First-principles data

At the r²SCAN level, a silicon vacancy (V_Si) in the vicinity of the Si(001)-Si4O5N2 interface (7.7 Å into the Si from interface 1, at a site bonded to 4 Si) (remark: one site in one model; shallow levels aren't counted; a broken-symmetry spin state) shows a most stable defect charge state with the Fermi energy at the top of the silicon valence band of 0.00 e and a q at EF = E_CBM of Si of -1 e.
According to r²SCAN, Pt on Si's site with added H near the interface of SiO2 on Si(001) (3.6 Å into the Si from interface 1) (remark: one site in one model; shallow levels aren't counted) has a most stable defect charge state with the Fermi energy at the top of the silicon valence band of 1 e and a q at EF = E_CBM of Si of -1 e.
At the r²SCAN level, an O vacancy near the interface of HfO2/SiO2 on Si(110) (0.1 Å into the amorphous HfO2 from interface 2, the first interface of SiO2 with HfO2, at a site bonded to 2 Hf + 1 Si) (remark: one site in one model; shallow levels aren't counted; a nearby site is lower; a lower state of another sort isn't counted; a lower structure may be missing) shows a most stable defect charge state with the Fermi energy at the top of the silicon valence band of 2 e and a q at EF = E_CBM of Si of 0.00 e.
According to HISS, H interstitial near the Si(001) interface with HfO2 (0.6 Å into the amorphous HfO2 from interface 2, the lower (001) face of Si against HfO2, bonded to 1 O at charge +1, bonded to 1 Si at charge -1) (remark: one site in one model; shallow levels aren't counted) has a most stable defect charge state with the Fermi energy at the top of the silicon valence band of 1 e and a q at EF = E_CBM of Si of -1 e.